Simulation summary

formula; symmetry; system; functional; remark; result
H interstitial in amorphous In-Ga-Zn-O (In:Ga:Zn = 1:1:2); -; mean over samples, Fermi level at the conduction band minimum, against ½H2; HISS; "a learned potential made the glass; not checked against measurements"; "E_f at the most stable site (q = +1) -0.68 eV; E_form at the most stable site (q = -1, hydride only for q = -1) 0.19 eV"
loss of one H atom from adsorbed BHF to the W(110) surface, leaving BF* and H*; -; -; harmonic transition-state theory on r²SCAN+rVV10//rev-vdW-DF2; the same calculation in rev-vdW-DF2 missed its lab check on barriers; "base-10 logarithm of the forward reaction rate constant in s⁻¹ at 200 °C 12.3; base-10 logarithm of the forward reaction rate constant in s⁻¹ at 300 °C 12.4; base-10 logarithm of the forward reaction rate constant in s⁻¹ at 400 °C 12.5; base-10 logarithm of the per-site reverse rate constant in s⁻¹ at 300 °C and unit coverages 9.2"
amorphous HfO2 with 6.7 F per nm²; -; reaction F* + BuSH → SBu* + HF (BuSH = butanethiol), 1.19 nm² cell, gas at 10 Pa; transition-state theory on rev-vdW-DF2//r²SCAN+rVV10; "this method missed its lab check on sticking probabilities; one patch of a glass that a learned potential made; other bonds change too; the slab has a lower form"; log10 of the reverse rate constant in s⁻¹ at 250 °C 6.7
O-deficient orthorhombic Pca2_1 Hf0.5Zr0.5O2 with uncompensated vacancies on 6.25% of the O sites; -; stress-free, one quasi-random Hf16Zr16O60 cell; LDA; not checked against measurements; "average clamped static dielectric constant 22.9; mean optical dielectric constant 6.41; εaa(0) at fixed strain, a being the long axis 20.9; low-frequency dielectric constant along [010], clamped cell 24.9; low-frequency dielectric constant along [001], the polar axis, at constant strain 22.8"
gaseous AuMe(PMe3)⁺; -; doublet, cation of: methyl(trimethylphosphine)gold; ωB97X-D3(BJ); -; "r(Au-C) (center to ligand) 2.237 Å; Au–P distance 2.291 Å; C–Au–P valence angle 178 deg"
amorphous InGaZnO4; -; "In atom (bonded to 6 O; to 5 O without the defect; 2.53 Å from the defect) at interstitial H (charge +1; as a hydroxyl; nearest metals Zn at 2.3 Å, In at 2.5 Å, Zn at 2.6 Å, Ga at 2.6 Å and Zn at 2.8 Å)"; r2SCAN; "not checked against measurements; a learned potential made the glass; without the cell's charged background, about 0.2 eV higher per unit of positive charge; with the core hole its sign may differ"; "initial-state indium 1s core-electron binding energy minus its mean value in the film without defects 0.86 eV; defect-induced initial-state shift in the In 1s binding energy of the same atom 0.04 eV"
W-substituted Σ5 (310)[001] STGB (Al site) of CsCl-type NiAl; -; 3.86 solute atoms per nm²; LAK + Landauer transport; "the same calculation in r2SCAN missed its lab check on pure metals' clean boundaries; the solute changed the boundary's structure; may not be converged"; "ΔγGB (specific resistance change from the clean GB) 0.351 fΩ m²; ASR (area-specific resistance) 0.946 fΩ m²; electron reflection coefficient R (mean) 48.6 %; Landauer conductance per unit area 0.5133 ×10¹⁵ S/m²"
polar orthorhombic (Pca21) Hf0.5Zr0.5O2 with Ca on 3.12% of the cation sites and compensating vacancies on 1.56% of the O sites; -; (001) film at -2% biaxial strain, one quasi-random Zr16Hf15CaO63 cell; r²SCAN+rVV10; -; "average Born effective charge of Ca 2.56 e; average Born effective charge of Hf 5.22 e; average Born effective charge of Zr 5.31 e; average Born effective charge of O -2.63 e"
gas-phase reaction SiCl3(acac) → SiCl3 + acac; -; acac: acetylacetonato; a collision-limit estimate on CCSD(T)//PBE0-D3(BJ); not checked against measurements; "log10 of an upper bound on the high-pressure rate constant in s⁻¹ at 200 °C -23.6; log10 of an upper bound on the high-pressure rate constant in s⁻¹ at 300 °C -15.8; log10 of an upper bound on the high-pressure rate constant in s⁻¹ at 400 °C -10.4"
α-cristobalite SiO2(101) with 4.9 Si-H per nm²; -; etch step (*O)3SiH + HCl(g) → (*O)3SiCl + H2(g) (HCl replacing H), 1.63 nm² cell; r²SCAN+rVV10; -; "slab valence band maximum (VBM) including surface states, relative to vacuum, before reaction -8.13 eV; pre-reaction lowest unoccupied energy level of the slab with respect to vacuum -0.74 eV; change in outward dipole moment per cell from the initial surface to the transition state -0.11 e Å"
non-crystalline In-Ga oxide of metal composition In:Ga = 3:1; -; In atom (bonded to 6 O at 2.05 to 2.42 Å), defect-free, quenched sample 3; HSE06 on r²SCAN geometries; "such values missed their lab check, which had only other elements; a learned potential made the glass"; ¹¹⁵In NQCC (C_Q) -381 MHz
Al; No. 225; complex of substitutional Si_Al with off-centre F_Al, 108-site supercell, 4.48 Å apart, on lattice sites 4.88 Å apart, sharing 1 host neighbour, F beside 3 Al; r2SCAN; -; "change in relaxation volume upon pair formation 0.2 Å3; greatest distance moved by a host atom 0.21 Å; net Bader charge of silicon -1.71 e; shortest Si-Al interatomic distance 2.72 Å; displacement of Si from the ideal lattice site 0.10 Å; net Bader charge of fluorine -1.05 e"
polar orthorhombic (Pca21) ZrO2 with La on 6.25% of the cation sites and compensating vacancies on 1.56% of the O sites; -; (111) film at +2% biaxial strain, one quasi-random Zr30La2O63 cell; LDA; not checked against measurements; "average clamped static dielectric constant 29.6; ε⊥ (static, normal to the film plane, fixed strain) 29.1; mean optical dielectric constant 5.44; εaa(0) at fixed strain, a being the long axis 23.6; low-frequency dielectric constant along [010], clamped cell 30.3; low-frequency dielectric constant along [001], the polar axis, at constant strain 34.8"
corundum (Al2O3); -; Co substitutional on Al, charge -1, 3 unpaired electrons, no free-carrier scattering, 1e20 defects/cm³, averaged over directions; r²SCAN + T-matrix and Boltzmann transport; "this method missed its lab check on dopants that give free carriers; the defect's scattering is probably a little low; leaves out scattering by the defect's spin or reorientation"; "200 K lattice thermal conductivity 57.0 W/(m K); 400 K lattice thermal conductivity 23.6 W/(m K); 600 K lattice thermal conductivity 15.7 W/(m K)"
Pd2Ca3; No. 148; r2SCAN structure; PBEsol + Boltzmann transport with a constant mean free path; not checked against measurements; "[ρ(B) − ρ(0)]/ρ(0) (orbital, B ⊥ J, mean of three axes, Bλ = 100 T nm) 3.7 %; [ρ(B) − ρ(0)]/ρ(0) (orbital, B ⊥ J, mean of three axes, Bλ = 1000 T nm) 93 %; longitudinal orbital magnetoresistance Δρ/ρ at Bℓ = 100 T nm, averaged over three axes 2.2 %; longitudinal orbital magnetoresistance Δρ/ρ at Bℓ = 1000 T nm, averaged over three axes 44 %"
the reaction MoO(C6H6)* → Mo(C6H6)* + O* on Mo(110) precovered with 10.7 O per nm²; -; 1.12 nm² cell; harmonic transition-state theory on optB88-vdW//rev-vdW-DF2; "the same calculation in rev-vdW-DF2 missed its lab check on clean surfaces' barriers; the layer rearranges into a higher form than its reference, and a lower one may exist; the layer has a lower arrangement that the search missed; the barrier may be far too high, as the path may not begin at the reactant's lowest pose; only an estimate, as no saddle converged; may be too fast, as any rise to the separated fragments isn't counted"; "base-10 logarithm of the forward reaction rate constant in s⁻¹ at 200 °C -4.1; base-10 logarithm of the forward reaction rate constant in s⁻¹ at 300 °C -1.1; base-10 logarithm of the forward reaction rate constant in s⁻¹ at 400 °C 0.9"
Si dangling bond back-bonded to three Si atoms near the HfO2/Si(001) interface; -; 0.6 Å into the Si from interface 1, the upper (001) face of Si against HfO2, Fermi level at the VBM of Si, against H2 molecules; HSE06; "one site in one model; not checked against measurements"; "defect formation energy from the H-passivated site, charge state 0 1.02 eV; defect formation energy from the H-passivated site, charge state -1 1.88 eV"
unsupported ultrathin film of rutile-phase SnO2 (P42/mnm) consisting of 2 cation planes parallel to (100); -; bare; r²SCAN+rVV10; not checked against measurements; "⟨dM–O⟩ for surface μ_2-O 2.00 Å; mean net Bader charge of surface O coordinated to 2 metal atoms -1.16 e; ⟨dM–O⟩ for surface μ_3-O 2.10 Å; mean net Bader charge of surface O coordinated to 3 metal atoms -1.28 e"
rutile TiO2 with 1 Be for Ti and 1 O vacancy in 12 formula units; -; lowest arrangement found, stress-free, space group P1; r²SCAN+rVV10; not checked against measurements; "relative contribution of O orbitals to the VB edge 0.97; Ti contribution to the conduction band minimum 0.95; O contribution to the conduction band minimum 0.05"
dissociation of adsorbed SiFI3 into adsorbed SiI3 and an adsorbed F atom on Si-terminated IrSi(011) (axes b < a < c); -; -; harmonic transition-state theory on r²SCAN+rVV10//rev-vdW-DF2; "the same calculation in rev-vdW-DF2 missed its lab check on barriers; the path may rise further; only an estimate, as no saddle converged"; "base-10 logarithm of the forward reaction rate constant in s⁻¹ at 200 °C 9.7; base-10 logarithm of the forward reaction rate constant in s⁻¹ at 300 °C 10.3; base-10 logarithm of the forward reaction rate constant in s⁻¹ at 400 °C 10.7; base-10 logarithm of the per-site reverse rate constant in s⁻¹ at 300 °C and unit coverages -7.1; log10 of the fraction of gas-phase collisions with the surface that lead to reaction at 300 °C -0.1"
splitting of CaO(g) into atomic calcium and atomic oxygen; -; -; r²SCAN-D4//ωB97X-D3(BJ); not checked against measurements; bond strength (BDE, 0 K) 4.72 eV
wurtzite BeO; -; Mo in an interstitial position; HSE06; "a lower state may be missing; this method missed its lab check on levels"; "ZPL energy for electron capture by the +2 charge state 4.97 eV; reorganization energy for electron capture by the q = +2 defect 1.21 eV; mean phonon energy ħω for electron capture at q = +2 104 meV; lower-bound estimate of the Huang–Rhys parameter S for electron trapping in charge state +2 11.6; classical energy barrier to non-radiative electron capture by the defect in charge state +2 2.93 eV; emission peak energy for radiative electron capture in charge state +2 3.76 eV"
gas-phase AlBr3(CO) fragmentation yielding AlBr3 and CO; -; -; r²SCAN-D4//ωB97X-D3(BJ); not checked against measurements; bond strength (BDE, 0 K) 0.56 eV
isolated neutral Te–Ta diatomic system; -; lowest electronic state found, head-on collision, by centre-of-mass energy; scalar-relativistic r²SCAN; "not checked against measurements; lacks spin-orbit coupling, which matters here"; "distance of closest approach at 1 eV 1.957 Å; distance of closest approach at 3 eV 1.895 Å; distance of closest approach at 10 eV 1.753 Å; distance of closest approach at 30 eV 1.543 Å; distance of closest approach at 100 eV 1.257 Å"